DFT results

- a-Si3N4 slab terminated by NH2 (4.3 nm⁻²) and NH (4.3 nm⁻²), reaction N-H* + Ru(EtCp)(dmpd) → N-Ru(dmpd)* + EtCpH (Ru(EtCp)(dmpd) = (2,4-dimethylpentadienyl)(ethylcyclopentadienyl)ruthenium) at a full inhibitor layer of acetic acid (bound by AcOH + NH2* → C2H3O2* + NH3; 4.3 per nm²), in-plane cell area 1.16 nm², pressure of the gas 10 Pa: transition-state theory on r²SCAN+rVV10 (remark: not checked against measurements; a spectator ligand has slipped on or left its metal; its edge-sharing tetrahedra may be unusually reactive; one patch of a glass that a learned potential made; the slab has a lower form; with estimated vibrations) log10 of the attempt frequency for reaction from the adsorbed state in s⁻¹ at 250 °C 12.4, log10(k/s⁻¹) from the adsorbed state at 250 °C -19.6
- amorphous hydrogenated silicon with 10 at.% hydrogen content (simulated as H12Si108), reaction Si-Si + HF → Si-F + H-Si of one molecule with one Si-Si bond, attack on Si with 4 Si neighbours at one 2.49 Å bond chosen for a low-lying transition state, the departing Si having 4 Si neighbours at 82°, 111° and 132° to the bond: r²SCAN+rVV10 (remark: this method missed its lab check on reaction energies; a learned potential made the glass; some cells of the glass have a lower form) reaction Gibbs energy at 25 °C and 1 bar partial pressure of each gas -1.23 eV, reaction Gibbs energy at 400 °C and 1 bar partial pressure of each gas -0.67 eV, reaction Gibbs energy at 900 °C and 1 bar partial pressure of each gas 0.05 eV
- aqueous-phase Ge–Ge cleavage reaction of Ge(OH)3-GeH3 (a cluster model for Ge) with F⁻, explicit solvation by 3 further H2O, 1 mol dm⁻³ etchant, by an associative mechanism: ωB97M-V/C-PCM//B3LYP-D4 (remark: this method missed its lab check) free energy of the pre-reaction complex with respect to the isolated reactants at 25 °C 13.8 kJ/mol, ΔG of the first intermediate (adduct) vs. separated reactants at 25 °C 15.6 kJ/mol, free energy of the second transition state (Ge–Ge bond breaking) with respect to the isolated reactants at 25 °C 102.2 kJ/mol, Gibbs energy of the 2nd intermediate with respect to the infinitely separated reactants at 25 °C (bond ruptured, new group attached to the centre) 97.6 kJ/mol, free energy of the H-transfer transition state TS3 relative to the isolated reactants at 25 °C 112.5 kJ/mol, G(product complex) − G(separated reactants) at 25 °C -2.8 kJ/mol
- a-InGaZnO4 (low density, 4.75 g/cc), O atom (neighbours Ga at 1.99 Å (which has 5 O), In at 2.01 Å (4 O), Zn at 2.02 Å (4 O); 2.78 Å from the defect) at interstitial H (charge -1; as H on metal; nearest metals Zn at 1.6 Å, In at 2.5 Å, Zn at 2.7 Å, Zn at 3.0 Å and In at 3.1 Å): r2SCAN (remark: such values missed their lab check; a learned potential made the glass; usually not the lowest form at this charge; includes a lasting rearrangement of the glass) ¹⁷O NMR quadrupolar coupling parameter C_Q -3.56 MHz, quadrupole asymmetry parameter η 0.79
- wurtzite GaN (P63mc), Cu on Ga's site, charge 0, spin 1, about Cs symmetry, nucleus: Ga with 4 N at 1.94 to 1.96 Å, 3.19 Å from the atom with the most spin, mean of 2 alike: r²SCAN on HSE06 geometries ⁶⁹Ga nuclear quadrupole coupling eQV_zz/h 5.63 MHz, integrated spin magnetization in the atom's Voronoi volume 0.000 electrons
- the reaction Mo((CH3)3CN)2(N(CH3)2)2* → Mo((CH3)3CN)2(CH3NCH2)(N(CH3)2)* + H* on Mo(110) precovered with 9.1 H per nm², 1.75 nm² cell: harmonic transition-state theory on optB88-vdW//rev-vdW-DF2 (remark: the same calculation in rev-vdW-DF2 missed its lab check on clean surfaces' barriers; may be too fast, as any rise to the separated fragments isn't counted) log10 k_f(200 °C) in s⁻¹ 9.3, log10 k_f(300 °C) in s⁻¹ 10.0, log10 k_f(400 °C) in s⁻¹ 10.4, log10 of the reactive sticking coefficient at 300 °C, neglecting site blocking by the layer 0.0
- H interstitial in amorphous In-Ga-Zn-O (In:Ga:Zn = 1:1:2), 162-atom supercell, sample 2: HSE06 + transition-state theory with r²SCAN prefactors (remark: a learned potential made the glass; the activation energy is too high, to judge by measurements) trap-limited defect diffusivity at 100 °C as log10(D in cm²/s), E_F at the CBM, trapping in charge state -1 -16.5, trap-limited defect diffusivity at 200 °C as log10(D in cm²/s), E_F at the CBM, trapping in charge state -1 -13.6, trap-limited defect diffusivity at 300 °C as log10(D in cm²/s), E_F at the CBM, trapping in charge state -1 -11.7, trap-limited defect diffusivity at 400 °C as log10(D in cm²/s), E_F at the CBM, trapping in charge state -1 -10.4
- cubic Cu (Fm-3m), isolated 3.1 nm thick (111) slab, 15 atomic layers thick, top surface covered by an ordered fluorine overlayer at 9 atoms nm⁻², T = 300 K, current ∥ [10-1], from atomic-sphere projections: r2SCAN relative contribution of atomic layer 12 from the top to the ballistic conductance 6.8 %, relative contribution of atomic layer 13 from the top to the ballistic conductance 6.8 %, relative contribution of atomic layer 14 from the top to the ballistic conductance 6.6 %, relative contribution of atomic layer 15 from the top to the ballistic conductance 6.8 %
- the reaction RhCl(CO)2* + H* → Rh(CO)2* + HCl* on Si-terminated MnP-type RhSi(011) (axes b < a < c): r²SCAN+rVV10//rev-vdW-DF2 (remark: this method puts whole depositions too far uphill) energy of reaction with all species adsorbed separately 0.82 eV
- pristine Ta(110), butanethiol adsorbed, in-plane cell area 1.23 nm², pressure of the gas 10 Pa: transition-state theory on optB88-vdW//r²SCAN+rVV10 (remark: not checked against measurements) common logarithm of the fraction of sites occupied by the intact molecule at equilibrium at 250 °C, disregarding reactions 0.0
- pre-reactive complex in the gas-phase reaction of Si(CH3)3(OCH3) with HOSiH2OSiH2OH to give Si(CH3)3(OSiH2OSiH2OH) and CH3OH, singlet; path: proton relay through the neighboring OH; second reactant: a molecular model of a pair of neighbouring silanols; surface modeled: silica: ωB97M-V//ωB97X-D3(BJ) (remark: not checked against measurements) H(298 K) − ΣH(free reactants, 298 K) -47.0 kJ/mol
- MoOCl4 adsorbed on bare Rh(111), coverage 1.01 per nm², intact: rev-vdW-DF2 (remark: the same calculation in r2SCAN+rVV10 missed its lab check; at best metastable, as a reacted form is lower in r2SCAN+rVV10) adsorption energy, defined as E(adsorbate/surface) − E(surface) − E(free adsorbate) -3.16 eV
- gaseous MoI, name: molybdenum monoiodide: binary-encounter-Bethe (BEB) theory on Hartree-Fock orbitals with an ωB97M-V threshold (remark: not checked against measurements; its ionization threshold is unsure; Hartree-Fock's electronic state may differ from DFT's) total electron-impact ionization cross section at 50 eV 12.1 Å², total electron-impact ionization cross section at 70 eV 11.8 Å², total electron-impact ionization cross section at 100 eV 10.9 Å², total electron-impact ionization cross section at 200 eV 8.06 Å², total electron-impact ionization cross section at 500 eV 4.52 Å², total electron-impact ionization cross section at 1000 eV 2.69 Å²
- Σ21 (4-21)[11-2] symmetric tilt grain boundary in rock-salt MgO: r2SCAN (remark: not checked against measurements) grain boundary energy 2.379 J/m2, excess volume per unit area 1.06 Å
- orthorhombic Ga (Cmcm), DFT-r2SCAN optimised structure, a_0 < c_0 < b_0: LAK (remark: the lattice has imaginary phonons at 295 K in one or more functionals) v_F (Fermi-surface average) 16.8 ×10⁵ m/s
- Se_Sn substitutional impurity in free-standing monolayer SnSe with a puckered honeycomb lattice: rev-vdW-DF2 (remark: the same atoms are lower as another defect; an unsure charge correction; such values missed their lab check) (-2/0) thermodynamic transition level above the valence band edge 0.25 eV, (-2/0) thermodynamic transition level below the conduction band edge 0.76 eV, (0/-2) charge transition level relative to the vacuum level -4.28 eV